Calculated properties

With HSE06-D3(BJ)//r2SCAN+rVV10, we obtain for the reaction O-Hf(OMe)3* + H → O-Hf(OMe)2* + MeOH (ligand's removal by a hydrogen atom; following O-H* + Hf(OMe)4 → O-Hf(OMe)3* + MeOH; the grafted Hf is bonded to one O and one OH of the surface) on alpha-cristobalite SiO2 (101) surface, single silanol coverage 4.9 /nm² (1.63 nm² cell) (remark: not checked against measurements) an adsorption energy prior to reaction, negative for binding of 0.02 eV, an energy of the separated products relative to the separated reactants of 0.74 eV, a reaction energy ΔE, separated reactants → adsorbed products (before desorption) of 0.06 eV and an energy needed to release the adsorbed product into the gas phase of 0.67 eV. Calculations on the gas-phase ion-pair formation e⁻ + As(tBu)Cl2 → As(tBu)Cl⁺ + Cl⁻ + e⁻ with PBE0-D3(BJ)//ωB97X-D3(BJ) (remark: not checked against measurements) yield a minimum energy thermochemically required for the reaction at 0 K of 7.60 eV. With HSE06, we obtain for a H–W defect pair (H_i–W_In) in monoclinic InGaZnO4 [P2/m] (with its cations ordered, on the In site with 6 O neighbours at a mean 2.19 Å, net spin 1 μB at charge +3 and 2 μB at charge +2) (remark: the pair isn't bound at some charges; such barriers missed their lab check, and real ones can be far lower) a classical hole-capture energy barrier from the crossing of the configuration-coordinate curves, initial charge +2 of 0.68 eV. Calculations on the loss of one H atom from adsorbed C2H2 to the Cu(111) surface, leaving CHC* and H* with rev-vdW-DF2 (remark: not checked against measurements) yield a reaction energy for separately adsorbed reactants and products of 0.64 eV.